First-principles data

MACE-MPA-0 (machine-learned potential) run on CdSiPBi (I212121, #24) (remark: doubtful: it relaxed to a cell whose proportions differ from the given one's by over 8%; without LO-TO splitting) finished: highest optical phonon frequency at Γ = 373 cm⁻¹
PBEsol run on MgFeO2 (P4/mmm) (remark: without LO-TO splitting) finished: highest optical phonon frequency at Γ = 450 cm⁻¹
r2SCAN run on SrCu2O2 (I41/amd), -2% uniaxial strain along [001] (remark: without LO-TO splitting) finished: highest optical phonon frequency at Γ = 631 cm⁻¹
r2SCAN+rVV10 run on As4SeS (P-1) (remark: without LO-TO splitting) finished: highest optical phonon frequency at Γ = 377 cm⁻¹
HSE06 run on CdSiF6 (R-3, #148) (remark: without LO-TO splitting) finished: highest optical phonon frequency at Γ = 708 cm⁻¹
GAM run on Ga2AlNAs2 (Imm2, #44), +1.5% uniaxial strain along [100] (remark: without LO-TO splitting) finished: highest optical phonon frequency at Γ = 434 cm⁻¹
PBEsol run on Ta3Cu2 (I4/mmm) (remark: without LO-TO splitting) finished: highest optical phonon frequency at Γ = 204 cm⁻¹
GFN1-xTB (tight binding) run on GaAlP2 (R3m), +1.5% biaxial strain in the (0001) plane (remark: without LO-TO splitting) finished: highest optical phonon frequency at Γ = 361 cm⁻¹
SevenNet-0 (machine-learned potential) run on Au4PtBa (Cmmm, #65), at 2 GPa (remark: without LO-TO splitting) finished: highest optical phonon frequency at Γ = 143 cm⁻¹
PBEsol run on RbCs2PF6 (Fm-3m, #225) (remark: without LO-TO splitting) finished: highest optical phonon frequency at Γ = 470 cm⁻¹
PBEsol run on Ge4RuP4 (P1, #1), +1.5% biaxial strain in the (001) plane (remark: without LO-TO splitting) finished: highest optical phonon frequency at Γ = 407 cm⁻¹
HSE06 run on Al3InN3As (Pm, #6) (remark: without LO-TO splitting) finished: highest optical phonon frequency at Γ = 726 cm⁻¹
optB88-vdW run on Ga4N2PAs (I-42m, #121) (remark: without LO-TO splitting) finished: highest optical phonon frequency at Γ = 469 cm⁻¹
HSE06 run on Zn3Mg2S4Te (R3m, #160) (remark: without LO-TO splitting) finished: highest optical phonon frequency at Γ = 399 cm⁻¹
r2SCAN run on TiWNbC3 (P3m1, #156) (remark: without LO-TO splitting) finished: highest optical phonon frequency at Γ = 711 cm⁻¹
PBEsol run on IrCu3 (I4/mmm, #139) (remark: without LO-TO splitting) finished: highest optical phonon frequency at Γ = 246 cm⁻¹
r2SCAN run on BiSrRb (P4/nmm, #129) (remark: without LO-TO splitting) finished: highest optical phonon frequency at Γ = 130 cm⁻¹
PBEsol run on In3AuBa2 (Cm, #8), at 8 GPa (remark: without LO-TO splitting) finished: highest optical phonon frequency at Γ = 175 cm⁻¹
rVV10 run on HfMo2O8 (P-3m1), -3.6% biaxial strain in the (0001) plane, other dimensions held (remark: doubtful: it relaxed to a cell whose proportions differ from the given one's by over 8%; without LO-TO splitting) finished: highest optical phonon frequency at Γ = 1030 cm⁻¹
PBEsol run on CuAlSnS4 (I-4), on the lattice of CuAlSnSe4 (remark: without LO-TO splitting) finished: highest optical phonon frequency at Γ = 374 cm⁻¹
r2SCAN+D3(BJ) run on GaBrCl2 (P1), on the lattice of InBrCl2 (remark: without LO-TO splitting) finished: highest optical phonon frequency at Γ = 292 cm⁻¹
PBEsol run on Ca4TeSeF4 (Cmmm, #65) (remark: without LO-TO splitting) finished: highest optical phonon frequency at Γ = 370 cm⁻¹
PET-OMAD-S (machine-learned potential) run on Ti3HfP2 (I4mm, #107) (remark: without LO-TO splitting) finished: highest optical phonon frequency at Γ = 379 cm⁻¹
PBEsol run on LuTaS4 (C2/c) (remark: without LO-TO splitting) finished: highest optical phonon frequency at Γ = 434 cm⁻¹